Computed values

Within r2SCAN+rVV10, PbBeO2 (C2221) is found to have a shear modulus of 37.9 GPa and a Young's modulus of 89.1 GPa.
Within r²SCAN, NaUO₃Br (No. 63) (nonmagnetic calculation) is found to have a shear modulus of 10 GPa and a Young's modulus of 27 GPa.
Within r2SCAN+rVV10, KNbV₂O₈ (No. 164) is found to have a shear modulus of 28 GPa and a Young's modulus of 69 GPa.
Within r²SCAN, Li₃Ni₆BeB₂ (No. 166) is found to have a shear modulus of 54 GPa and a Young's modulus of 137 GPa.
Within PBE, VReB3 (Cmcm) is found to have a shear modulus of 182 GPa and a Young's modulus of 456 GPa.
Within r2SCAN+U, FeAlO2 (R-3m) is found to have a shear modulus of 103 GPa and a Young's modulus of 260 GPa.
Within r²SCAN, chalcopyrite AgAlTe₂ is found to have a shear modulus of 18 GPa and a Young's modulus of 47 GPa.
Within r²SCAN, CaRhIn (No. 62) is found to have a shear modulus of 25 GPa and a Young's modulus of 68 GPa.
TlSbTe₂ (No. 166) was studied in r2SCAN+rVV10, where its shear modulus equals 22 GPa and its Young's modulus equals 54 GPa.
Within PBE, Be₅Al (No. 216) is found to have a shear modulus of 71 GPa and a Young's modulus of 176 GPa.
Within r²SCAN, AlF₃ (No. 191) is found to have a shear modulus of 73.9 GPa and a Young's modulus of 181 GPa.
BaBe₂N₂ (No. 139) was studied in r2SCAN+rVV10, where its shear modulus equals 104 GPa and its Young's modulus equals 251 GPa.
VMoN₂ (No. 194) was studied in r²SCAN, where its shear modulus equals 215.7 GPa and its Young's modulus equals 520 GPa.
Within r²SCAN, ReNiP (No. 62) is found to have a shear modulus of 100 GPa and a Young's modulus of 266 GPa.
Within r²SCAN, Zr₂N (No. 136) is found to have a shear modulus of 71 GPa and a Young's modulus of 190 GPa.
Yb₃Si₅ (No. 189) was studied in r²SCAN, where its shear modulus equals 51 GPa and its Young's modulus equals 114 GPa.
HfRe₂ (No. 227) was studied in r²SCAN, where its shear modulus equals 60 GPa and its Young's modulus equals 167 GPa.
Within r2SCAN+rVV10, TlSnSbSe₃ (No. 173) is found to have a shear modulus of 9.6 GPa and a Young's modulus of 25.7 GPa.
K2SrP4O12 (I-4) was studied in r²SCAN, where its shear modulus equals 24 GPa and its Young's modulus equals 55 GPa.
Within r²SCAN, RbCeSe₄ (No. 125) is found to have a shear modulus of 19 GPa and a Young's modulus of 48 GPa.
Pd₂ZnAl₂ (No. 164) was studied in r²SCAN, where its shear modulus equals 53 GPa and its Young's modulus equals 140 GPa.
Within PBE, LaCo₂Ge₂ (No. 139) is found to have a shear modulus of 57.4 GPa and a Young's modulus of 146 GPa.
Within r²SCAN, TiNiGe (No. 186) (nonmagnetic calculation) is found to have a shear modulus of 90 GPa and a Young's modulus of 227 GPa.
Cu₂MgSnS₄ (No. 6) (nonmagnetic calculation) was studied in r²SCAN, where its shear modulus equals 28 GPa and its Young's modulus equals 75 GPa.